PBE predicts that ordered Si0.25Ge0.75O2 in P3 (remark: doubtful: the cell and its end members may not have kept one structure) has a formation energy referenced to the P6322 phases of SiO2 and GeO2 of 6.928 meV/atom.